First-principles data

HSE predicts that NaLuGeO4 (Pnma) has a net magnetization of 0.00 μ_B/atom.
r2SCAN+rVV10 gives RbCdBi (P4/nmm, No. 129) a net magnetization of 0.00 μ_B/atom.
HSE gives PdIn7V8O32 (P-1) (remark: the magnetic order is undecided) a net magnetization of 0.02 μ_B/atom.
r²SCAN gives Sr16TaNb7O24N8 (Amm2, No. 38) a net magnetization of 0.00 μ_B/atom.
MS2 gives Pd2PtBi (Pmma, No. 51) a net magnetization of 0.00 μ_B/atom.
GGA-PBEsol gives LiCu3 (I4/mmm, No. 139) a net magnetization of 0.00 μ_B/atom.
r2SCAN+rVV10 gives NbTeSe (R3m, No. 160) (remark: the magnetic order is undecided) a net magnetization of 0.28 μ_B/atom.
r2SCAN+rVV10 predicts that Zr3Bi2Te (P6_3/mmc, No. 194) has a net magnetization of 0.00 μ_B/atom.
r2SCAN+rVV10 predicts that RuMo2Se4 (P-1) has a net magnetization of 0.00 μ_B/atom.
r²SCAN predicts that Ag4In3 (I4/mmm) has a net magnetization of 0.00 μ_B/atom.
r2SCAN+rVV10 predicts that NiCd15Sn16As24P8 (P1, No. 1) has a net magnetization of 0.00 μ_B/atom.
r²SCAN gives double perovskite Sr2YNbO6 a net magnetization of 0.00 μ_B/atom.